With r²SCAN+rVV10, we obtain for Pm-3m TmMg(111) on Fm-3m CdF2(111), fit 3 (remark: this method failed a lab check: work of separation) a work of separation of 3.61 J/m². Calculations on P63mc BeO(0001)A on P-3m1 MgO2H2(0001) with r²SCAN+rVV10 with HSE06 band edges yield a valence offset (film less substrate) of 0.585 eV and a conduction offset (film less substrate) of 3.64 eV. Calculations on P42/nmc HfO2(100) on P42/mnm GeO2(110) with r²SCAN+rVV10 with HSE06 band edges yield a valence offset (film less substrate) of -0.526 eV and a conduction offset (film less substrate) of 2.03 eV. Calculations on Fm-3m CaS(100) on Pnma Sb2S3(100) with r²SCAN+rVV10 yield a work of separation of 0.278 J/m², a shortest distance across of 3.08 Å and an interface dipole of -0.0620 eV. With HSE06+SOC, we obtain for the In0.3125Ga0.6875As0.25Sb0.75/AlSb heterojunction (substrate: GaSb(001)) an electron barrier from the first layer into the second of 0.798 eV, a hole barrier from the first layer into the second of 0.345 eV, a computed first layer's gap of 0.313 eV and a computed second layer's gap of 1.46 eV. With r²SCAN+rVV10 with HSE06 band edges, we obtain for the ε-GaSe(0001)/Bi2O2Se(101) interface a valence offset (film less substrate) of -0.596 eV and a conduction offset (film less substrate) of 0.236 eV. With r²SCAN+rVV10 with HSE06 band edges, we obtain for the CuAlSe2(101)/rhombohedral MoS2(0001) interface a valence offset (film less substrate) of 0.180 eV and a conduction offset (film less substrate) of 1.08 eV. With r²SCAN+rVV10, we obtain for a film of Ag(111) on Sc2C(0001) a work of separation of 2.44 J/m², a shortest distance across of 2.73 Å and a contact potential of 0.299 eV. With HSE06+SOC, we obtain for the InAlAs (In fraction 0.75)/In0.5625Al0.4375As0.6875P0.3125 heterojunction (substrate: In0.875Al0.125As(001)) an electron barrier from the first layer into the second of 0.369 eV, a hole barrier from the first layer into the second of 0.0773 eV, a computed first layer's gap of 0.766 eV and a computed second layer's gap of 1.21 eV. With r²SCAN+rVV10 with HSE06 band edges, we obtain for the DyH2(111)/SiGe(110) interface (remark: this method failed a lab check: a barrier's change between two metals on one substrate; 4f levels left out) an electron barrier of 0.919 eV and a hole barrier of 0.0888 eV. With r²SCAN+rVV10, we obtain for a film of Ta2C(10-10) on 4H SiC(10-10), coincidence cell 3 (remark: this method failed a lab check: work of separation) a work of separation of 5.08 J/m². Calculations on rhombohedral ZrTa2C2 (space group R-3m) (partner: Cu(111)) with r²SCAN+rVV10 yield a work of adhesion to Cu(111) by r2SCAN+rVV10 of 2.95 J/m², a wetting ratio with Cu(111) by r2SCAN+rVV10 of 0.79 and an energy of the interface with Cu(111) by r2SCAN+rVV10 of 1.44 J/m².